DFT results

DFT (r2SCAN) run on Ru in P63/mmc, No. 194, Ar interstitial migration, at the highest saddle for diffusion within the (001) plane, Ar next to 7 Ru finished: Bader charge of Ar = -0.34 e, Bader volume of Ar = 10.7 Å³
DFT (r2SCAN) run on Ti2N in P42/mnm, No. 136, interstitial Ar, another low site, Ar next to 8 Ti and 4 N, 1.93 Å from the nearest ideal Ti site finished: Bader charge of Ar = -0.39 e, Bader volume of Ar = 14.3 Å³
r²SCAN+rVV10 run on glassy InGaZnO4, one Ar atom, at one cell's lowest site, centred 2.1 Å from the nearest atom of the undisturbed glass, closest contact Ar to O 2.70 Å, at rest (remark: a learned potential made the glass; bonds of the glass change) finished: Bader charge of Ar = -0.03 e, largest displacement of an atom of the glass = 0.92 Å, strain energy of the glass = 0.86 eV, strain energy that stays once the gas is removed = 0.07 eV
DFT (r2SCAN) run on Ni2Si in Pnma, No. 62, Ar trapped at a vacancy of Ni, the lowest of the inequivalent Ni sites, Ar next to 10 Ni and 6 Si finished: Bader charge of Ar = -0.21 e, Bader volume of Ar = 13.3 Å³
r²SCAN+rVV10 run on glassy GeSe, one Ar atom, at one cell's bottleneck, centred 2.47 Å from the nearest atom of the undisturbed glass, closest contact Ar to Se 3.08 Å, at the transition state (remark: a learned potential made the glass; bonds of the glass change; what the saddle joins is unconfirmed; the barrier is only a lower bound for its path; a lower path may be missing) finished: Bader charge of Ar = -0.06 e, largest displacement of an atom of the glass = 2.25 Å, strain energy of the glass = 1.34 eV, strain energy that stays once the gas is removed = 0.63 eV